1. SrCaO2 in P4/mmm: PBE+D3 (remark: doubtful: it includes the strain energy of another functional's geometry) SrO–CaO mixing energy (Fm$\bar{3}$m endmembers as reference) 51.06 meV per atom